Computed values

We ran optB88-vdW//rev-vdW-DF2 on the reaction Rh(C2H4)2(acac)* → Rh(C2H4)2* + acac* on Rh(211) precovered with 7.9 O per nm² (1.78 nm² cell, acac: acetylacetonate) (remark: the same calculation in rev-vdW-DF2 missed its lab check on clean surfaces' barriers; the surface itself rearranges; the barrier may be too high, as the path starts above the reactants' lowest state; the saddle has no imaginary mode on a rigid slab; the layer rearranges into a higher form than its reference, and a lower one may exist; DFT didn't follow the whole path) and found that its reaction barrier measured from the adsorbed reactant is 1.57 eV.
We ran r2SCAN+rVV10//rev-vdW-DF2 on SiF2* → SiF* + F* on Ir(100) (remark: the same calculation in rev-vdW-DF2 missed its lab check) and found that its reaction barrier measured from the adsorbed reactant is 0.89 eV and its TS energy vs. gas-phase reactant is -3.11 eV.
We ran rev-vdW-DF2 on the bond-breaking step CH3CH2I* → C2H5* + iodine adatom on molybdenum (110) with a preadsorbed CH2CHCHCH2 density of 1.8 nm⁻² (A = 1.12 nm²) (remark: this method missed its lab check on clean surfaces' barriers; the layer has a lower arrangement that the search missed; the saddle is mainly another motion than the bond's breaking; further bonds break past the saddle) and found that its reaction barrier measured from the adsorbed reactant is 0.16 eV, its reverse activation barrier from the separately adsorbed products is 2.26 eV and its transition-state destabilisation relative to the clean surface, both energies referenced to the gas (positive = less stable) is 0.09 eV.